DFT results

With r2SCAN-D4//ωB97X-D3(BJ), we obtain for the gas-phase dissociative electron attachment e⁻ + Ga(allyl) → Ga⁻ + allyl (remark: not checked against measurements; an atom's spin-orbit lowering may be too small) a thermochemical reaction threshold ΔE(0 K) of 1.76 eV.

With DD-r2SCAN, we obtain for H_i–C_O in monoclinic HfO2 [No. 14] (in its lowest form at each charge) (remark: its two charges lie on unlike sites or axes; not checked against measurements) a (+/-) charge transition level above the VBM of 3.33 eV, a pressure coefficient of the (+1/-1) transition level relative to the valence band maximum of 18 meV/GPa and a pressure coefficient of the energy separation from the (+1/-1) level up to the CBM of -10 meV/GPa.